DFT results

Compound; Symmetry; System; Functional; Remark; Result
SnGe11; C222; -; r²SCAN; doubtful: the gap is so narrow that the bands may be crossed or inverted; computed smallest direct gap 0.043 eV
double perovskite MgLa2GeO6; -; -1% isotropic strain within the (0001) plane; WC; -; computed smallest direct gap 4.539 eV
ordered PbS0.75Se0.25; Pmm2, orthorhombic; -; LDA; -; computed smallest direct gap 0.919 eV
ordered In0.2Ga0.8P0.4As0.6; Imm2, orthorhombic; -; MN12-SX; -; computed smallest direct gap 1.190 eV
Pb3CdS2Se2; R3m; -2.25% biaxial strain in the (11-20) plane, other dimensions held; r²SCAN; -; computed smallest direct gap 0.747 eV
C6H14N4O4S2; P-1, triclinic; pressurized to 2 GPa; r2SCAN+D3(BJ); -; computed smallest direct gap 2.720 eV
La2Y3LuO9; P3m1; +1.6% biaxial strain in the (10-10) plane; PBEsol; -; computed smallest direct gap 3.891 eV
YMn3Al3GaO12; R-3, rhombohedral; 120-degree spin ordering; HSE06; -; "computed smallest direct gap 4.535 eV; largest spin moment on one atom 3.811 μB; energy relative to the parallel start -9.857 meV per Mn atom"
MgRh2S4; Fd-3m; -; evGW0@r2SCAN; -; computed smallest direct gap 1.723 eV
In3GaAl2As6; C222, orthorhombic; -; GW (G0W0 from HSE06); -; computed smallest direct gap 1.369 eV
CdBH5; C2/c; -1% biaxial strain in the (001) plane; DD-PBE0; -; computed smallest direct gap 4.337 eV
barium nickel trioxide (BaNiO3); P63mc, hexagonal; +2% isotropic strain within the (10-10) plane; r²SCAN; -; computed smallest direct gap 1.691 eV
Sr3Sc2O6; I4/mmm, tetragonal; [100], [001] shear strain component = +2.25%; r2SCAN+rVV10; -; computed smallest direct gap 2.926 eV
Ga2GeO5; Pnnm; at 5 GPa; PBEsol; -; computed smallest direct gap 2.705 eV
zinc fluorozirconate (ZnZrF6); P-31c, trigonal; -; DD-RSH-CAM; -; computed smallest direct gap 12.81 eV
ordered PbHgS1.5Te0.5; R3m, rhombohedral; -; MS1; -; computed smallest direct gap 0.438 eV
C10H12N2O8S2; P-1; at 0.5 GPa; HSE06+D3(BJ); -; computed smallest direct gap 5.184 eV
BrI; Cmcm; -3% biaxial strain in the (001) plane; revPBE0; -; computed smallest direct gap 3.165 eV
CsNaOsO4; I-4, tetragonal; -; vdW-DF3-opt1; -; computed smallest direct gap 1.318 eV
Pb4MgS2Se3; R-3m, rhombohedral; -; HSE06; -; computed smallest direct gap 0.920 eV
Hf2TeSeH2Br2; Pm, monoclinic; -; evGW0@PBEsol; -; "computed smallest direct gap 2.711 eV; median energy of the optical transitions 6.055 eV"
Cs2InBiI6; Fm-3m, cubic; -; LDA; -; computed smallest direct gap 0.383 eV
Ge6S3Se2Te; Cm, monoclinic; (001) in-plane biaxial strain of +2.4%, no out-of-plane cell relaxation; PBEsol; -; computed smallest direct gap 0.352 eV
Tl3AsS3; R3m, rhombohedral; +1.6% isotropic strain within the (0001) plane; GW (G0W0 from PBE); -; computed smallest direct gap 1.316 eV